[RPBE] titanium monosilicide (Pnma), P substituting for Ti in an off-center position (remark: not checked against measurements): formation energy relative to that of P's most stable site (extreme Ti-rich limit, where a native defect costs no energy) = 6.37 eV, formation energy relative to that of P's most stable site (extreme Si-rich limit, where a native defect costs no energy) = 0.00 eV, formation energy relative to that of P's most stable site (chemical potentials midway between their two extremes) = 3.18 eV